| formula | space group | method | shear modulus G [GPa] | E [GPa] | negative ratio of transverse to axial strain | theoretical density [g/cm^3] | modulus of hydrostatic compression [GPa] | universal anisotropy index A^U |
|---|---|---|---|---|---|---|---|---|
| orthorhombic scandium aluminum boride (Sc2AlB6) | Pbam | r²SCAN | 181 | 416 | 0.15 | 3.53 | 195 | 0.43 |